Q: What does r2SCAN+rVV10 give for the reaction Si-O + CH3OH → Si-OCH3 + H-O of one molecule with one Si-O bond in amorphous SiOCN with 11% H (modelled as Si40O40N18C10H14) (at one 1.63 Å bond picked for a low transition state, with the attacked Si bonded to 4 O, and the leaving O to 2 Si at an angle of 144° to the bond) (remark: this method missed its lab check on reaction energies; the glass is a bond-switching model)?
A: The free energy of reaction (each gas at 1 bar, 25 °C) is -0.25 eV, the free energy of reaction (each gas at 1 bar, 400 °C) is 0.41 eV and the free energy of reaction (each gas at 1 bar, 900 °C) is 1.24 eV.